ωB97M-V//ωB97X-D3(BJ) predicts that gaseous Mo(O2CH)3 (name: tris(formato)molybdenum) has a ground-state spin multiplicity of 4.

DFT (r2SCAN) predicts that an In atom (bonded to 5 O; 3.69 Å from the defect) at an O vacancy holding one H (charge +1; as H on metal; the missing O was bonded to 3 In; nearest metals In at 2.3 Å, In at 2.7 Å, In at 2.8 Å, In at 2.8 Å and In at 3.6 Å) in In2O3 in the amorphous state (remark: such values missed their lab check, which had only other elements; a learned potential made the glass) has a quadrupole coupling C_Q of ¹¹⁵In of 212 MHz and a field-gradient asymmetry η of 0.33.

LAK ΔSCF on r²SCAN geometries predicts that an O atom (of a hydroxyl; neighbours Zn at 1.94 Å (which has 4 O), In at 2.15 Å (5 O), In at 2.30 Å (5 O); H at 1.016 Å; 1.02 Å from the defect) at interstitial H (charge +1; as a hydroxyl; nearest metals In at 2.5 Å, Ga at 2.5 Å, Zn at 2.5 Å, In at 2.5 Å and In at 3.0 Å) in amorphous InGaZnO4 (remark: a learned potential made the glass; without the cell's charged background, about 0.2 eV higher per unit of positive charge) has a core-level O 1s binding-energy shift (relative to its element's mean in the defect-free film) of 1.53 eV.

RPBE//r²SCAN+rVV10 gives initially bare Si0.5Ge0.5(100), with buckled dimers (p(2×2)), after adsorbing 4.9 HCl per nm² (1.23 nm² supercell) (remark: a rebuilt layer, which a real surface needn't reach; one random arrangement of the alloy; r2SCAN+rVV10 missed its lab check on level shifts) a shift of the vacuum level from the unmodified surface (against the potential deep in the slab) of 0.39 eV.

DD-PBE0 gives N on O's site in amorphous In-Ga-Zn oxide (In:Ga:Zn = 2:1:1) (Fermi level at the conduction band minimum, against ½N2 and ½O2) (remark: a learned potential made the glass; not checked against measurements, and a related check on crystals missed; a single hole may be bound too weakly) a standard deviation over sites of the formation energy (charge 0) of 0.23 eV.

HSE06 ΔSCF on r²SCAN geometries predicts that an In atom (with a share of the trapped electrons; neighbours O at 2.11, 2.14, 2.15, 2.31 and 2.51 Å; nearest metal In at 2.92 Å; 2.91 Å from the defect) at interstitial H (charge -1; as a hydroxyl; nearest metals Ga at 2.4 Å, Zn at 2.6 Å, In at 2.8 Å, In at 2.9 Å and Ga at 3.2 Å) in amorphous In-Ga-Zn oxide (In:Ga:Zn = 1:4:1) (remark: not checked against measurements; a learned potential made the glass; metals trap two of the electrons, and in HSE06 such forms are almost never as stable as charge +1; without the cell's charged background, about 0.2 eV higher per unit of positive charge) has a core-level In 3d binding-energy shift (relative to its element's mean in the defect-free film) of -0.70 eV.

LAK on r²SCAN geometries gives an O atom (bonded to 1 In, 1 Ga and 1 Zn; 2.90 Å from the defect) at an O vacancy (charge 0; the missing O was bonded to 2 In and 2 Ga; nearest metals In at 2.1 Å, In at 2.1 Å, Ga at 2.1 Å, Ga at 2.4 Å and In at 3.5 Å) in amorphous multicomponent oxide with In, Ga and Zn cations in a mole ratio of 3:2:1 (remark: such values missed their lab check; a learned potential made the glass) a quadrupole coupling C_Q of ¹⁷O of 4.23 MHz.

DD-PBE0 on HSE06 geometries predicts that a vacancy of Si in HfSiO4 in I41/amd (charge +1, spin 3/2, about Cs symmetry, nucleus: O with 1 Si at 1.78 Å and 2 Hf at 2.20 to 2.29 Å, 4.59 Å from the atom with the most spin, mean of 2 alike) (remark: this charge is never the stable one; a lower, rearranged state exists; the state is in doubt; the ground state is unsure) has an isotropic ¹⁷O hyperfine coupling a of -20.0 MHz, an axial ¹⁷O hyperfine coupling b (A∥ = a + 2b) of -25.5 MHz, a quadrupole coupling eQVzz/h of ¹⁷O of -7.00 MHz and a net spin on the atom (in its Voronoi cell) of 0.475 electrons.